{"compound": "Pt2Se7TeZr2", "space_group": "P3m1, no. 156", "system": "+1.5% axial strain in the [1-100] direction", "method": "LDA", "DOS near E_F (about ±0.4 eV) [states/eV per atom]": 0.291}
{"compound": "Hf2SnPtSe8", "space_group": "P3m1", "system": "on the lattice of Hf2SnPtS8", "method": "LDA", "DOS near E_F (about ±0.4 eV) [states/eV per atom]": 0.160}
{"compound": "HfTiNbPd", "space_group": "Cmm2", "method": "HSE06", "DOS near E_F (about ±0.4 eV) [states/eV per atom]": 0.724}
{"compound": "Au4Ba2CdMgZn4", "space_group": "C2/m, no. 12", "system": "in the unit cell of Ba2MgInAu4Zn4", "method": "vdW-DF2", "DOS near E_F (about ±0.4 eV) [states/eV per atom]": 0.442}
{"compound": "Hf3Si2V", "space_group": "Cmmm, no. 65", "method": "PBEsol", "remark": "doubtful: the average over energy may be far from the value at the Fermi level itself, and can even change the other way", "DOS near E_F (about ±0.4 eV) [states/eV per atom]": 0.682}
{"compound": "La4Ga2Si3Ge3", "space_group": "C2", "method": "PBEsol", "DOS near E_F (about ±0.4 eV) [states/eV per atom]": 0.430}
{"compound": "zeta′-Au5Sn", "method": "HSE06", "DOS near E_F (about ±0.4 eV) [states/eV per atom]": 0.229}
{"compound": "InP", "space_group": "P63/mmc, no. 194", "method": "HSE06", "DOS near E_F (about ±0.4 eV) [states/eV per atom]": 0.272, "maximum zone-centre vibrational frequency of the computational cell [cm-1]": 265.9}
{"compound": "Al2B4CrMn3", "space_group": "Cm, no. 8", "method": "r²SCAN", "DOS near E_F (about ±0.4 eV) [states/eV per atom]": 0.325, "spin polarization near the Fermi level [%]": 13.48, "largest local spin magnetic moment μ_spin [Bohr magnetons]": 0.448}
{"compound": "AlAsGa2N2", "space_group": "P3m1, no. 156", "system": "at p = 6 GPa", "method": "HSE06", "DOS near E_F (about ±0.4 eV) [states/eV per atom]": 0.084}
{"compound": "Ga2Ge3La4Pb3", "space_group": "C2, no. 5", "method": "PBEsol", "DOS near E_F (about ±0.4 eV) [states/eV per atom]": 0.493}
{"compound": "Au4Si", "space_group": "I-42m, no. 121", "method": "vdW-DF3-opt1", "DOS near E_F (about ±0.4 eV) [states/eV per atom]": 0.156}
{"compound": "Al4CuHg", "space_group": "P4/mmm, no. 123", "method": "HSE06", "DOS near E_F (about ±0.4 eV) [states/eV per atom]": 0.260, "maximum zone-centre vibrational frequency of the computational cell [cm-1]": 334.4}
{"compound": "Ag3Sb", "space_group": "Pmmn, no. 59", "method": "TASK", "DOS near E_F (about ±0.4 eV) [states/eV per atom]": 0.179}
{"compound": "HfMn3Ti2V6", "space_group": "Immm, no. 71", "method": "HSEsol", "DOS near E_F (about ±0.4 eV) [states/eV per atom]": 0.646, "mixing enthalpy with respect to Immm TiV2Mn and Immm HfV2Mn [meV/atom]": 4.145}
{"compound": "In2Pd9Sn", "space_group": "P-3m1, no. 164", "method": "HISS", "DOS near E_F (about ±0.4 eV) [states/eV per atom]": 0.353, "G_VRH [GPa]": 49.59, "E_Hill [GPa]": 134.8, "maximum zone-centre vibrational frequency of the computational cell [cm-1]": 201.1, "Poisson's ratio (Hill)": 0.360, "longitudinal sound speed in the polycrystalline material [km s⁻¹]": 4.464}